Cd3Zn2Se2Te3 in Imm2 / MS-B86bl / electron effective mass m* 0.08 m_0
BaSr3O3 in R3m / N12 / electron effective mass m* 0.32 m_0
KRhTe2 in R3m / HSE06 / electron effective mass m* 0.25 m_0
Na2ZnSnS4 in I-42m / PBEsol / electron effective mass m* 0.25 m_0
AgGaSeS in Pc / r²SCAN / electron effective mass m* 0.14 m_0
SrSb2O6 in C2/m / WC / electron effective mass m* 0.40 m_0
ordered AgCl₀.₅I₀.₂₅Br₀.₂₅ in I-4 / r²SCAN / electron effective mass m* 0.26 m_0
Sn₂PtSe₆ in R-3, two-dimensional crystal, 1L / HSE06 / electron effective mass m* 0.58 m_0
Cs2Rb2OBr2 in I4/mmm / r²SCAN / electron effective mass m* 0.40 m_0
KIBr in C2/m / HSE06 / electron effective mass m* 0.78 m_0
Rb₂CaZn₂Se₂S₂ in Cm / PBEsol / electron effective mass m* 0.24 m_0
AgHg₂InS₄ in Cm / HSEsol / electron effective mass m* 0.09 m_0